Task: estimate the optB88-vdW//rev-vdW-DF2 result for the reaction CH3C(CH2)CH3* → CH3C(CH2)CH2* + H* on Al/Cu-terminated θ-CuAl2(101) (remark: the same calculation in rev-vdW-DF2 missed its lab check).
Answer: forward barrier Ea,fwd, referenced to the adsorbed reactant 0.66 eV and Ea,app (from the gas-phase reactant) 0.14 eV

Task: estimate the r2SCAN+rVV10//rev-vdW-DF2 result for the reaction RhCp(CO)2* → RhCp(CO)* + CO* on Rh(211) (remark: the same calculation in rev-vdW-DF2 missed its lab check; a bond is so stretched that an adsorbate may be little more than its pieces; the path may not begin at the reactant's pose; it probably has a faster way to split; the slab's lower magnetic state isn't used).
Answer: forward barrier Ea,fwd, referenced to the adsorbed reactant 0.18 eV

Q: What does rev-vdW-DF2 give for the reaction CH3OH* → CH2OH* + H* on Ru(0001) precovered with 0.6 p-cymene per nm² (1.59 nm² cell, cymene: p-cymene) (remark: this method missed its lab check on clean surfaces' barriers)?
A: The forward barrier Ea,fwd, referenced to the adsorbed reactant is 0.67 eV and the reverse Ea relative to isolated adsorbed products is 0.91 eV.

Q: What does optB88-vdW//rev-vdW-DF2 give for the reaction Al(iPr-amd)* → Al* + iPr-amd* on Al-terminated NiAl(100) (iPr-amd: N,N'-diisopropylacetamidinate) (remark: the same calculation in rev-vdW-DF2 missed its lab check)?
A: The forward barrier Ea,fwd, referenced to the adsorbed reactant is 0.66 eV.

Task: estimate the rev-vdW-DF2 result for the elementary step HCHO* → CH2* + O* on Mo(110) precovered with 2.3 cyclopentadienyl groups per nm² (1.75 nm² surface supercell) (remark: this method missed its lab check on clean surfaces' barriers).
Answer: forward barrier Ea,fwd, referenced to the adsorbed reactant 0.44 eV and reverse Ea relative to isolated adsorbed products 2.06 eV

Task: estimate the r2SCAN+rVV10//rev-vdW-DF2 result for the CH2CH* fragmentation step giving CH2* + CH* on an Ir(100) slab (remark: the same calculation in rev-vdW-DF2 missed its lab check).
Answer: forward barrier Ea,fwd, referenced to the adsorbed reactant 0.84 eV

Task: estimate the optB88-vdW//rev-vdW-DF2 result for the reaction MoH2Cp2* → MoHCp2* + H* on Si-terminated tetragonal MoSi2(112) precovered with 7.3 H per nm² (1.65 nm² surface supercell) (remark: the same calculation in rev-vdW-DF2 missed its lab check on clean surfaces' barriers; the surface itself rearranges).
Answer: forward barrier Ea,fwd, referenced to the adsorbed reactant 0.64 eV

Task: estimate the RPBE//rev-vdW-DF2 result for the surface reaction SiCl2I_ads → SiClI_ads + Cl_ads on NiSi(010) terminated by both Ni and Si atoms (axis convention b < a < c).
Answer: forward barrier Ea,fwd, referenced to the adsorbed reactant 0.30 eV